1. film of SiO<sub>2</sub> on (110) Si<sub>0.75</sub>Ge<sub>0.25</sub> fully strained to Si, Si atom (bonded to 1 H at 1.60 Å, 1 O at 1.63 Å and 2 Si at 2.33 to 2.34 Å; bonded to the added H; 0.4 Å into the Si0.75Ge0.25 from the interface) at interstitial H (charge +1; 1.4 Å into the Si0.75Ge0.25 from the interface) in a stack: HSE06 ΔSCF (remark: atoms' shifts narrowly missed their lab check; one small model of the interface; the frozen core made Si's shifts 12% too large in test molecules) Si 2p core-level shift relative to the mean binding energy inside defect-free Si<sub>0.75</sub>Ge<sub>0.25</sub> 1.79 eV
2. monoclinic ZrO<sub>2</sub>, Zr-site Al complexed with Zr-site Al (Al<sub>Zr</sub>–Al<sub>Zr</sub>), charge -1, spin 1/2, about C1 symmetry, nucleus: Zr with 7 O at 2.09 to 2.25 Å, 3.42 Å from the atom with the most spin: r²SCAN on HSE06 geometries (remark: this charge is never the stable one; the sign means little, as η is near 1) quadrupolar coupling constant of ⁹¹Zr 24.1 MHz